| Crystal | System | Method | DOS within ~0.4 eV of EF [states/eV per atom] |
|---|---|---|---|
| AlB2-type zirconium diboride | neutral vacant zirconium site, 24-site supercell | DFT (PBE) | 0.185 |